With HSE, we obtain for Pt₂RhO₆ (space group C2/m, No. 12) a highest Rh on-site moment magnitude within atom-centered spheres of 0.55 μ_B.
Calculations on Rb2WOCl5 (space group I4mm) with HSE yield a highest W on-site moment magnitude within atom-centered spheres of 0.32 μ_B.
With HSE, we obtain for Ag2CuMgF6 (space group P21/c) a highest Cu on-site moment magnitude within atom-centered spheres of 0.84 μ_B.
Calculations on Sr2CrO4 (space group Pnma) with HSE yield a highest Cr on-site moment magnitude within atom-centered spheres of 1.49 μ_B.
With HSE, we obtain for Mn₄O₇F (space group P2₁, No. 4) a highest Mn on-site moment magnitude within atom-centered spheres of 3.19 μ_B and a highest O on-site moment magnitude within atom-centered spheres of 0.12 μ_B.
With HSE, we obtain for Cs₂Cu₃ZrF₁₂ (space group R3̄m, No. 166) a highest Cu on-site moment magnitude within atom-centered spheres of 0.82 μ_B.
With HSE, we obtain for LiTl₂PdF₆ (space group I4/mmm, No. 139) a highest Pd on-site moment magnitude within atom-centered spheres of 0.62 μ_B and a highest F on-site moment magnitude within atom-centered spheres of 0.11 μ_B.
With HSE, we obtain for MnPdCl₆ (space group P3̄1m, No. 162) a highest Mn on-site moment magnitude within atom-centered spheres of 4.46 μ_B.
Calculations on RbMoF₆ (space group Immm, No. 71) with HSE yield a highest Mo on-site moment magnitude within atom-centered spheres of 0.53 μ_B.
With HSE, we obtain for MgFe₂O₅ (space group Cmcm, No. 63) a highest Fe on-site moment magnitude within atom-centered spheres of 3.26 μ_B.
Calculations on CuPd2O4 (space group Fd-3m) with HSE yield a highest Pd on-site moment magnitude within atom-centered spheres of 0.37 μ_B.
Calculations on CuMoC₂O₄NH₅ (space group P1̄, No. 2) with HSE yield a highest Cu on-site moment magnitude within atom-centered spheres of 0.73 μ_B.
With HSE, we obtain for KCoRuCl₆ (space group C2, No. 5) a highest Co on-site moment magnitude within atom-centered spheres of 2.68 μ_B and a highest Ru on-site moment magnitude within atom-centered spheres of 0.75 μ_B.
With HSE, we obtain for K₂BaMnV₂O₈ (space group P3̄m1, No. 164) a highest Mn on-site moment magnitude within atom-centered spheres of 4.25 μ_B.
With HSE, we obtain for Ti₂O₃F (space group Pnnm, No. 58) a highest Ti on-site moment magnitude within atom-centered spheres of 0.24 μ_B.
With HSE, we obtain for C₁₆H₆Cu₂N₁₆ (space group P2₁/c, No. 14) a highest Cu on-site moment magnitude within atom-centered spheres of 0.75 μ_B.